First-principles data

Q: What does PET-OMat-S (machine-learned potential) give for Mg3BN3 (P4/mmm) (-1.5% biaxial strain in the (001) plane)?
A: The energy relative to the unstrained structure is 3.885 meV per atom and the mean biaxial stress (tension positive) is -3.941 GPa.

Task: estimate the r2SCAN+rVV10 result for ScGaN2 (R-3m, no. 166) (uniaxial [0001] strain of +2%, laterally clamped).
Answer: energy relative to the unstrained structure 5.731 meV per atom and tension-positive uniaxial stress 8.869 GPa

Task: estimate the r²SCAN result for rhombohedral potassium niobate (+2.4% (11-20) biaxial strain).
Answer: energy relative to the unstrained structure 10.05 meV per atom and mean biaxial stress (tension positive) 5.199 GPa

Q: What does PET-OMat-S (machine-learned potential) give for MgSnO3 (magnesium metastannate) (P21/m, no. 11) (-0.8% [010] uniaxial strain)?
A: The energy relative to the unstrained structure is 0.530 meV per atom and the tension-positive uniaxial stress is -1.565 GPa.

Task: estimate the LDA result for BeO (P42/mnm) (+2% uniaxial strain along [110]).
Answer: energy relative to the unstrained structure 2.807 meV per atom and tension-positive uniaxial stress 6.910 GPa

Task: estimate the PET-OMat-S (machine-learned potential) result for Sc3ZrCu2 (P4/mmm, no. 123) (-2.4% (001) biaxial strain).
Answer: energy relative to the unstrained structure 7.177 meV per atom and mean biaxial stress (tension positive) -2.545 GPa

Task: estimate the r²SCAN result for YSc2InN4 (I-4m2, no. 119) (-0.8% (001) biaxial strain).
Answer: energy relative to the unstrained structure 2.082 meV per atom and mean biaxial stress (tension positive) -3.086 GPa

Q: What does r2SCAN+D3(BJ) give for Cu4ZrS4 (I-42m, no. 121) (+0.8% (110) biaxial strain)?
A: The energy relative to the unstrained structure is 1.079 meV per atom and the mean biaxial stress (tension positive) is 1.188 GPa.

Q: What does rVV10 give for CuC2N3 (copper(I) dicyanamide) (Cmcm, no. 63) (+2% (010) biaxial strain) (remark: doubtful: it relaxed to a cell whose proportions differ from the given one's by over 8%)?
A: The energy relative to the unstrained structure is 1.797 meV per atom and the mean biaxial stress (tension positive) is 1.239 GPa.

Q: What does PBEsol give for GeSi3 (P-4m2, no. 115) (+0.75% (001) biaxial strain)?
A: The energy relative to the unstrained structure is 1.109 meV per atom and the mean biaxial stress (tension positive) is 1.178 GPa.

Task: estimate the MS-B86bl result for AgF (silver fluoride) (P63/mmc, no. 194) (+1.2% (0001) biaxial strain).
Answer: energy relative to the unstrained structure 0.098 meV per atom and mean biaxial stress (tension positive) 0.351 GPa

Task: estimate the PBEsol result for Cd4Zn3S6Se (R3m, no. 160) (+0.5% (0001) biaxial strain).
Answer: energy relative to the unstrained structure 0.378 meV per atom and mean biaxial stress (tension positive) 0.532 GPa

Task: estimate the PET-OMAD-S (machine-learned potential) result for WPt2Cu (P4/mmm, no. 123) (-1.5% (100) biaxial strain).
Answer: energy relative to the unstrained structure 7.578 meV per atom and mean biaxial stress (tension positive) -5.788 GPa

Q: What does PBEsol give for SrRu2O6 (P-31m, no. 162) (-1.6% (10-10) biaxial strain)?
A: The energy relative to the unstrained structure is 2.568 meV per atom and the mean biaxial stress (tension positive) is -1.959 GPa.

Q: What does PBEsol give for CdZn4Te5 (P3m1, no. 156) (+1% (0001) biaxial strain)?
A: The energy relative to the unstrained structure is 1.698 meV per atom and the mean biaxial stress (tension positive) is 0.921 GPa.

Q: What does PBEsol give for C40 tungsten disilicide (uniaxial [1-100] strain of +1%, laterally clamped)?
A: The energy relative to the unstrained structure is 1.822 meV per atom and the tension-positive uniaxial stress is 4.312 GPa.

Q: What does LDA give for ZnTe (zinc telluride) ((111) in-plane biaxial strain of +2.25%, no out-of-plane cell relaxation)?
A: The energy relative to the unstrained structure is 10.76 meV per atom and the mean biaxial stress (tension positive) is 2.751 GPa.

Q: What does PET-MAD-S 1.6 (machine-learned potential) give for K2MgH3F (Immm, no. 71) ((001) in-plane biaxial strain of +2%, no out-of-plane cell relaxation)?
A: The energy relative to the unstrained structure is 2.903 meV per atom and the mean biaxial stress (tension positive) is 1.431 GPa.

Task: estimate the optPBE-vdW result for InSn (P4/mmm, no. 123) (+1% [100] uniaxial strain) (remark: doubtful: the k-mesh, or the interpolation on it, may be too coarse).
Answer: energy relative to the unstrained structure 0.595 meV per atom and tension-positive uniaxial stress 0.530 GPa

Task: estimate the PBEsol result for LuScAu2O6 (P2/m) (+1.5% biaxial strain in the (100) plane).
Answer: energy relative to the unstrained structure 6.310 meV per atom and mean biaxial stress (tension positive) 4.994 GPa

Q: What does EAM (force field) give for Pt3Au2 (R-3m) (+4.5% shear strain between [11-20] and [0001])?
A: The energy relative to the unstrained structure is 4.348 meV per atom and the shear stress σs is 1.808 GPa.

Q: What does r²SCAN give for Mg4Se3Te (Cm, no. 8) (-0.5% [010] uniaxial strain)?
A: The energy relative to the unstrained structure is 0.100 meV per atom and the tension-positive uniaxial stress is -0.228 GPa.

Task: estimate the SevenNet-l3i5 (machine-learned potential) result for ScInN2 (P-4m2) (+0.75% uniaxial strain along [001]).
Answer: energy relative to the unstrained structure 0.198 meV per atom and tension-positive uniaxial stress 0.556 GPa

Q: What does LDA give for rock-salt tin telluride (Fm-3m, no. 225) (+1% (111) biaxial strain)?
A: The energy relative to the unstrained structure is 1.441 meV per atom and the mean biaxial stress (tension positive) is 0.750 GPa.

Task: estimate the PET-MAD-S 1.6 (machine-learned potential) result for L12 titanium trialuminide ([110], [001] shear strain component = +4.5%).
Answer: energy relative to the unstrained structure 7.367 meV per atom and shear stress σs 3.359 GPa

Task: estimate the PET-MAD-S 1.6+D3(BJ) (machine-learned potential) result for cubic TiS2 (Fd-3m) (-2.25% biaxial strain in the (110) plane, other dimensions held).
Answer: energy relative to the unstrained structure 8.736 meV per atom and mean biaxial stress (tension positive) -3.397 GPa

Task: estimate the MACE-MPA-0 (machine-learned potential) result for In4SnO8 (C2/m, no. 12) (-2.4% [001] uniaxial strain).
Answer: energy relative to the unstrained structure 3.153 meV per atom and tension-positive uniaxial stress -2.758 GPa

Q: What does r2SCAN+D3(BJ) give for TeP2O6F2 (P-3) (-1% biaxial strain in the (0001) plane)?
A: The energy relative to the unstrained structure is 0.448 meV per atom and the mean biaxial stress (tension positive) is -0.513 GPa.

Q: What does PBEsol give for YP5 (yttrium pentaphosphide) (P21/m, no. 11) (-1.6% [010] uniaxial strain)?
A: The energy relative to the unstrained structure is 2.367 meV per atom and the tension-positive uniaxial stress is -2.412 GPa.

Q: What does PET-MAD-S 1.6 (machine-learned potential) give for Cs5H3F2 (C2/m) (+1.2% biaxial strain in the (001) plane)?
A: The energy relative to the unstrained structure is 0.755 meV per atom and the mean biaxial stress (tension positive) is 0.328 GPa.

Task: estimate the PET-OMAD-S+D3(BJ) (machine-learned potential) result for CdI2-type hafnium disulfide ([1-100], [11-20] shear strain component = +1.5%).
Answer: energy relative to the unstrained structure 0.801 meV per atom and shear stress σs 0.856 GPa

Q: What does WC give for CsZn4P3 (P4/mmm, no. 123) (+2.4% [001] uniaxial strain)?
A: The energy relative to the unstrained structure is 1.689 meV per atom and the tension-positive uniaxial stress is 1.193 GPa.